DFT results

Nb-V-W-Al compound Nb4V3WAl4 (space group P2/m) | DFT (r2SCAN) | V–neighbour distance averaged over the 6 closest atoms: 2.537 angstrom | W–neighbour distance averaged over the 6 closest atoms: 2.575 angstrom